DFT results

According to mBEEF, CaMgAu2Si2 in P-3m1 has a theoretical VBM–CBM gap of 0.00 eV.

At the rev-vdW-DF2 level, TiMo2S2Se4 in P3m1 (-3% uniaxial strain along [1-100]) shows a theoretical VBM–CBM gap of 0.00 eV.